Computed values

adsorbate-free TiN(100) paired with non-crystalline SiO2 bearing 4.1 OH per square nanometre, initial uptake of (2,4-dimethylpentadienyl)(ethylcyclopentadienyl)ruthenium after the inhibitor (dimethylamino)trimethylsilane (100 Pa; a layer with a one-molecule gap in each cell wherever it stays), under 10 Pa of precursor by transition-state theory on r²SCAN+rVV10 (no better than guessing on published processes) (remark: this method missed its lab check on sticking probabilities; first steps on ideal surfaces, not a film's selectivity; one patch of a glass that a learned potential made; the limits are for a further step that takes 1 s or no time; the slab has a lower form; this approach missed its lab check on selectivity; uptake on SiO2 is rough; uptake on TiN(100) may be too high) -> lower limit of log10 of the uptake rate on TiN(100) over that on SiO2 (150 °C) 11.1, lower limit of log10 of the uptake rate on TiN(100) over that on SiO2 (250 °C) 8.6, upper limit of log10 of the uptake rate on TiN(100) over that on SiO2 (150 °C) 13.7, upper limit of log10 of the uptake rate on TiN(100) over that on SiO2 (250 °C) 11.1